compound & symmetry & method & cell volume per atom [Å³/atom] \\
\hline
LaGaSi2 & P-3m1 & HSE & 21.6 \\
CdAlSbS & R3m & GGA-PBEsol & 26.8 \\
ordered Ge$_{0.375}$Si$_{0.625}$ & R3m & GGA-PBEsol & 20.9 \\
Zn$_4$CdSSe$_4$ & I$\bar{4}$m2 & GGA-PBEsol & 22.7 \\